DFT results

Compound & Symmetry & Method & Remark & Highest zone-center phonon [cm⁻¹] \\
\hline
In3 Mg2 Pd2 & No. 12 & MACE-MPA-0 (machine-learned potential) & without LO-TO splitting & 212 \\
Co3 Ti4 W1 & No. 123 & PBEsol & without LO-TO splitting & 334 \\
Hf2 Se5 Sn1 Te1 & No. 8 & rVV10 & without LO-TO splitting & 204 \\
Ir1 O4 Rb4 & No. 12 & MACE-MPA-0+D3(BJ) (machine-learned potential) & without LO-TO splitting & 641 \\
Al4 Fe5 W1 & No. 123 & EAM (force field) & without LO-TO splitting & 278 \\
Cu6 Hf1 Zr1 & No. 148 & PBEsol & without LO-TO splitting & 252 \\
Cu4 Pt3 & No. 160 & PET-OMat-S (machine-learned potential) & without LO-TO splitting & 248 \\
Ga1 I4 Na3 & No. 139 & PBEsol & without LO-TO splitting & 130 \\
N4 Sc3 Zr2 & No. 166 & PBEsol & without LO-TO splitting & 581 \\
Hf4TiZn5 & P4/mmm & PET-OMAD-S (machine-learned potential) & without LO-TO splitting & 232 \\
H2 Ra2 Te1 & No. 139 & PET-MAD-S 1.6 (machine-learned potential) & without LO-TO splitting & 717 \\
B1 Ga1 In1 P3 & No. 8 & PBEsol & without LO-TO splitting & 688 \\